DFT results

According to r²SCAN, orthorhombic PbHfF6 (Cmme, #67) has an electron mass (along a) of 0.65 m_e, an electron mass (along c) of 18 m_e and an electron mass (along b) of 38 m_e.
According to r²SCAN+rVV10, C14H15FeNO2 (P21) has an electrons per atom (filled shells, N 2p) of 3.7, a band centre from the valence band top (filled shells, N 2p) of -3.79 eV, an electrons per atom (filled shells, H 1s) of 0.7, a band centre from the valence band top (filled shells, H 1s) of -6.61 eV, an electrons per atom (filled shells, Fe 3d) of 6.7 and a band centre from the valence band top (filled shells, Fe 3d) of -0.59 eV.
According to r²SCAN, rhombohedral Co2AuSi4 (R-3m, #166) has a states at the Fermi level per eV per atom of its element (Co 3d) of 0.52, a states at the Fermi level per eV per atom of its element (Au 5d) of 0.095 and a states at the Fermi level per eV per atom of its element (Si 3p) of 0.27.
According to r²SCAN+U, Sr2MnReO6 double perovskite has a sizes of spin moments (with spin-orbit coupling, Mn) of 4.13 μB, a sizes of spin moments (with spin-orbit coupling, Re) of 0.35 μB and a net spin moment (with spin-orbit coupling) of 4.03 μB per formula unit.
According to r²SCAN, orthorhombic Y3Sc2Al3 (Immm, #71) has a nearest neighbours (Sc–Al) of 2.90 Å and a nearest neighbours (Y–Al) of 3.12 Å.
At the r²SCAN+SOC level, monoclinic SnW2O8 (P2/c, #13) shows a valence spin splitting of 0.00 meV, a valence spin splitting coefficient α of 0.00 eV Å, a conduction spin splitting of 0.00 meV and a conduction spin splitting coefficient α of 0.00 eV Å.
At the r²SCAN level, Y3Pd2Zn (P4/mmm) shows a width of hyperbolic range of 0.00 eV and a mean interband ε2 from 800 to 2500 nm of 34.
According to r²SCAN, BaMg2Pt2 (I4/mmm) has an interband ε2 (3 eV) of 10 and an interband ε2 (5 eV) of 3.8.